At the r2SCAN+rVV10 level, TiPb₃O₆ (No. 9) shows a calculated least direct gap of 1.73 eV.

At the r2SCAN level, ScSmSeS₂ (No. 33) shows an energy of formation of -2.24 eV per atom.

According to HSE06, ThGd₂SiO₄N₂ (No. 36) has a calculated band gap of 4.24 eV.

According to r2SCAN, Sn₆Ni₇Zr₆ (100) (No. 21) has a surface energy of 1.92 J/m².

At the HSE06 level, Al₂Mg₃Ge₃P₈ (No. 81) shows a calculated band gap of 2.05 eV.

At the LDA level, Mo₈Si₁₅As (No. 99) shows a volume of 13.2 Å³ per atom.

According to r2SCAN+U+rVV10, TaCo₂SbO₆ (No. 146) has a shear modulus of 43 GPa and a Young's modulus of 117 GPa.

At the G0W0@r2SCAN level, V₂ScK₃O₈ (No. 164) shows a least direct gap by G0W0 from r2SCAN of 5.74 eV and an excess of the least direct gap over the band gap by G0W0 from r2SCAN of 0.07 eV.